Simulation summary

A (110)-oriented surface of tetragonal B2SiTa3W2 in I4cm, #108 was studied in r²SCAN, where its surface energy σ equals 3.28 J/m^2.

Within r²SCAN, a (01-11)-oriented surface of trigonal LuNb2O8Rb3 in P-3m1, #164 is found to have a surface energy σ of 0.49 J/m^2.